According to r²SCAN, MgZnO2 (R3m) (-4.5% uniaxial strain along [11-20]) has a mean transverse strain ε_trans of 1.442 %.
At the r²SCAN level, Ga2SiTe (I-42d) (+1% uniaxial strain along [001]) shows a mean transverse strain ε_trans of -0.298 %.
According to r2SCAN+D3(BJ), Pt₅Se₆Te₄ (#156) (+1.5% axial strain in the [112̄0] direction) has a mean transverse strain ε_trans of -0.602 %.
According to r²SCAN, Al₆P₃AsSb₂ (#156) (+1% axial strain in the [0001] direction) has a mean transverse strain ε_trans of -0.187 %.
At the r²SCAN level, Al₂InN₃ (#156) (-1.5% axial strain in the [0001] direction) shows a mean transverse strain ε_trans of 0.323 %.
At the HSE06 level, RuLaBa₂O₆ (#148) (+1% axial strain in the [0001] direction) (remark: not the ground state) shows a mean transverse strain ε_trans of -0.340 %.
According to r²SCAN, Zn₂CaP₂ (#164) (+3% axial strain in the [112̄0] direction) has a mean transverse strain ε_trans of -0.596 %.
According to r²SCAN, NiPtSi (#156) (+3.6% axial strain in the [11̄00] direction) has a mean transverse strain ε_trans of -1.423 %.
According to r²SCAN, rutile VO2 (P42/mnm) (+2% uniaxial strain along [110]) has a mean transverse strain ε_trans of -0.260 %.
At the r²SCAN level, body-centered tetragonal ZnO (+1.6% axial strain in the [001] direction) shows a mean transverse strain ε_trans of -0.747 %.
At the r²SCAN level, 4H-ZnS (+2% axial strain in the [112̄0] direction) shows a mean transverse strain ε_trans of -0.588 %.
At the HSE06 level, SnNiF₆ (#148) (-1% axial strain in the [0001] direction) shows a mean transverse strain ε_trans of 0.537 %.